First-principles data

With DFT-PBEsol, we obtain for Mn2WB4 (Immm) ((010) biaxial strain, ε = +1.5%) a largest W–ligand distance in the first coordination shell of 2.447 Å and an out-of-plane strain normal to (010) of -1.038 %.
With DFT-PBEsol, we obtain for AuCuCs2Cl2Br4 (I4/mmm) (-2% uniaxial strain parallel to [100]) an E(ε) − E(0) of 0.819 meV per atom and a uniaxial stress (tension positive) of -0.425 GPa.
Calculations on TaZn3 (I4/mmm) with DFT (r2SCAN) yield a near-Fermi-level density of states (DOS, window half-width ≈ 0.2 eV) of 0.624 states/eV per atom, a VRH shear modulus G of 58.64 GPa, a Young's modulus (Voigt–Reuss–Hill average) of 154.1 GPa, a C11 of 216.2 GPa, a C12 of 90.71 GPa and a C13 of 113.5 GPa.
Calculations on Hg2PdZr (P4/mmm) with MS-PBEl yield a volume per atom of 19.6 Å^3/atom.
With r2SCAN+rVV10, we obtain for SnGe3Se3Te (Pm) (remark: doubtful) an electron effective mass m* of 0.49 m_0.
Calculations on Ca2CN2H2 (P-3m1) (at the lattice parameters of Sr2CN2H2) with DFT (r2SCAN) yield a C13 of 11.46 GPa, a C33 of 56.11 GPa, a C44 of 19.14 GPa, a Poisson's ratio (Hill) of 0.177, a polycrystalline longitudinal sound velocity of 5.377 km s⁻¹ and a vt (polycrystal) of 3.368 km s⁻¹.
Calculations on VMo3O8 (Pmm2) with MS1 (remark: doubtful) yield a near-Fermi-level density of states (DOS, window half-width ≈ 0.4 eV) of 0.334 states/eV per atom, a spin polarization around the Fermi energy of -9.13 % and a largest on-site spin moment of 1.545 Bohr magnetons.
With DFT (r2SCAN), we obtain for strontium arsenide (Sr3As2) (P-3m1) (remark: doubtful: it relaxed to a cell whose proportions differ from the given one's by over 8%) a C13 of 29.79 GPa, a C33 of 21.96 GPa, a C44 of 29.65 GPa, a Poisson's ratio (Hill) of 0.295, a polycrystalline longitudinal sound velocity of 3.258 km s⁻¹ and a vt (polycrystal) of 1.756 km s⁻¹.
With BEEF-vdW, we obtain for rutile VO2 (P42/mnm) (+1.5% shear strain between [001] and [100]) a near-Fermi-level density of states (DOS, window half-width ≈ 0.2 eV) of 0.539 states/eV per atom, a spin polarization around the Fermi energy of 99.51 %, a largest on-site spin moment of 1.074 Bohr magnetons, an E(ε) − E(0) of 0.876 meV per atom and a shear stress of 1.840 GPa.
With GAM, we obtain for Sn3Si (I-42d) (remark: doubtful: the k-mesh, or the interpolation on it, may be too coarse) a near-Fermi-level density of states (DOS, window half-width ≈ 0.2 eV) of 0.509 states/eV per atom.
With r2SCANh, we obtain for NaLi2AcP2 (P-3m1) a volume per atom of 20.2 Å^3/atom.
Calculations on SnK2As2 (Ibam) with PBEsol+D3 yield an electron effective mass m* of 0.16 m_0.
Calculations on Ca2Ta2O7 (Fd-3m) (-0.5% uniaxial strain along [110]) with PET-OMAD-S (machine-learned potential) yield an E(ε) − E(0) of 0.255 meV per atom and a uniaxial stress (tension positive) of -1.262 GPa.
Calculations on V2NiCoSb4 (P-3m1) with MVS yield a calculated band gap Eg of 0.00 eV.
With DFT (r2SCAN), we obtain for Sr2Mn2OSe2F2 (I4/mmm) (spins ferromagnetic) a volume per atom of 18.2 Å^3/atom.
With DFT (r2SCAN), we obtain for PbBe2S3 (P-3m1) a near-Fermi-level density of states (DOS, window half-width ≈ 0.2 eV) of 0.068 states/eV per atom.
With rev-vdW-DF2, we obtain for Ga4Li4Se7Te (P3m1) an E_f of -0.52 eV/atom.
With GW (G0W0 from HSE06), we obtain for Al2HfF8 (C2/m) ((010) biaxial strain, ε = -2%) a calculated band gap Eg of 6.57 eV.
With PBEsol+D3(BJ), we obtain for C2H6Hg (P21/c) a calculated band gap Eg of 4.11 eV.
Calculations on chalcopyrite zinc silicon arsenide (+1.2% uniaxial strain parallel to [001]) with B3LYP yield a calculated Eg (direct) of 2.278 eV. In the lab, unstrained ZnSiAs2 (chalcopyrite, I-42d) shows a smallest direct gap of 2.12 eV (300 K, A transition, pseudodirect material).
With DFT (r2SCAN), we obtain for In3Te2 (R-3m) a cell parameter a of 4.376 Å, a c of 28.02 Å, a mass per unit volume of 6.428 g/cm³, an average nearest-neighbor distance ⟨dNN⟩ of 3.084 Å, a d_min(In–first shell) of 3.055 Å and a largest In–ligand distance in the first coordination shell of 3.211 Å.
With DFT (r2SCAN), we obtain for VUC2 (Pnma) a near-Fermi-level density of states (DOS, window half-width ≈ 0.4 eV) of 0.937 states/eV per atom.
With DFT (r2SCAN), we obtain for GaInZn2MgO6 (Pm) ((001) biaxial strain, ε = +0.5%) a calculated band gap Eg of 1.36 eV.
Calculations on Ni2WSi3 (Pmc21) ((100) biaxial strain, ε = +1.5%) with DFT (r2SCAN) yield a near-Fermi-level density of states (DOS, window half-width ≈ 0.4 eV) of 0.259 states/eV per atom, an E(ε) − E(0) of 4.777 meV per atom and a ⟨σ∥⟩ (tension positive) of 3.849 GPa.